DFT results

When Ti3Sn2S3Se7 (space group P3m1) is calculated with r²SCAN+rVV10 (remark: doubtful: the gap is so narrow that the bands may be inverted), the mean electron mass is 0.85 electron masses.

When BaSrCa2Se8 (space group P422) is calculated with r2SCAN meta-GGA (remark: doubtful: two programs disagree under PBEsol), the mean electron mass is 0.46 electron masses.

We ran DFT (PBEsol) on CsLaS2 (space group R-3m) (+0.8% biaxial strain in the (11-20) plane) (remark: doubtful) and found that its mean electron mass is 0.56 electron masses.

We ran DFT (PBEsol) on LiSc2BiO6 (space group R3) (-2.25% biaxial strain in the (0001) plane) and found that its mean electron mass is 0.71 electron masses.

We ran r2SCAN meta-GGA on GaSnO3 (space group P-31m) (on the lattice of AlSnO3) and found that its mean electron mass is 0.29 electron masses.

When C12H16CdN2S8 (space group C2/m) is calculated with r²SCAN+D3(BJ), the mean electron mass is 1.74 electron masses.

When Bi2Te3 (space group R-3c) is calculated with DFT (PBEsol), the mean electron mass is 0.13 electron masses. Measurements on Bi2Te3 (tetradymite, R-3m) find an electron mass of 0.58 m_e (density-of-states).

We ran r2SCAN meta-GGA on CaIn2I4 (space group C2/m) and found that its mean electron mass is 0.89 electron masses.

When Cs2CdClI3 (space group Immm) is calculated with r2SCAN meta-GGA, the mean electron mass is 0.46 electron masses.

We ran HSE06+D3 on Al2Si4Se11 (space group P-1) (remark: doubtful) and found that its mean electron mass is 0.76 electron masses.

When Ba2TiO2S2 (space group P2_1/m) is calculated with r2SCAN meta-GGA, the mean electron mass is 1.97 electron masses.

When Sr2Ca2Sb2Te (space group I4/mmm) is calculated with BEEF-vdW, the mean electron mass is 0.10 electron masses.

We ran EV93 on Zn2Mg3S4Se (space group R3m) and found that its mean electron mass is 0.27 electron masses.

We ran r²SCAN+D3(BJ) on Zr4SnS7Se3 (space group P3m1) and found that its mean electron mass is 0.55 electron masses.

When Na2BeGeP2 (space group P3m1) is calculated with AK13 (remark: doubtful), the mean electron mass is 0.58 electron masses.

We ran rVV10 on CTe2 (space group Pbcn) (-1.2% equibiaxial strain in (001)) (remark: doubtful) and found that its mean electron mass is 0.55 electron masses.